Calculated properties

rutile RuO2, at 6 GPa by optB88-vdW -> DOS near EF (about ±0.2 eV) 0.540 states/eV per atom
face-centered cubic Li by rVV10 -> DOS near EF (about ±0.2 eV) 0.494 states/eV per atom, average electron speed at the Fermi level 7.909 10⁵ m/s, Voigt–Reuss–Hill shear modulus 5.89 GPa, E_VRH 15.58 GPa, second-order elastic constant C11 17.09 GPa, second-order elastic constant C12 13.30 GPa; vs experiment: Li (bcc, Im-3m): Young's modulus 11.7 GPa; Li (phase not stated): shear modulus 4.24 GPa (83 K)
B2 CoAl, +1.5% uniaxial strain along [110] by DFT-r2SCAN -> DOS near EF (about ±0.2 eV) 0.356 states/eV per atom, intraband plasma frequency ωp (isotropic average) 3.780 eV, mean ρ0 × λ over crystal directions 19.84 10⁻¹⁶ Ω m², strain energy 2.810 meV per atom, applied uniaxial stress (σ > 0 for tension) 5.177 GPa
GaIn2 (Fm-3m, cubic), on the lattice of PtIn2 by DFT-PBEsol -> DOS near EF (about ±0.2 eV) 0.439 states/eV per atom, intraband plasma frequency ωp (isotropic average) 9.500 eV, mean ρ0 × λ over crystal directions 7.544 10⁻¹⁶ Ω m²